Calculated properties

Formula & Space group & Case & Method & Remark & Result \\
\hline
Al$_{3}$AsP$_{2}$ & Imm2 & under uniaxial strain of -1.5% in the [001] direction & PBEsol & - & longest P bond length in the first coordination shell 2.376 angstrom; average transverse strain 0.518 % \\
VSnS4 & P3m1 & -2.25% biaxial strain in the (0001) plane, other dimensions held & HSE06 & - & theoretical E$_{g}$ 0.56 eV \\
ordered Ta$_{0.5}$Nb$_{0.5}$N & Imm2 & - & SCAN & doubtful & mean density of states in a window of roughly ±0.2 eV centred on E$_{F}$ 0.045 states/eV per atom \\
ordered SnS$_{0.5}$Se$_{0.5}$ & - & isolated sheet & PBEsol & - & minimum optical phonon frequency ω$_{min}$ at the Γ point (imaginary modes negative) -53.81 cm⁻¹ \\
LuO$_{4}$Ta & P$\bar{4}$m2 & - & PBEsol & without LO-TO splitting & top zone-centre optical mode 660 cm⁻¹ \\
ordered Sn$_{0.25}$Ge$_{0.75}$Se & Pm & - & rev-vdW-DF2 & - & minimum first-shell coordination distance d$_{min}$ of Se 2.562 angstrom; longest Se bond length in the first coordination shell 2.802 angstrom \\
Fe$_{9}$Re & P$\bar{6}$m2 & - & PET-OMat-S (machine-learned potential) & - & elastic constant C$_{44}$ 74.27 GPa \\
AlBN2 & R3m & at 2.5 GPa & HSE06@PBE & - & theoretical E$_{g}$ 4.46 eV \\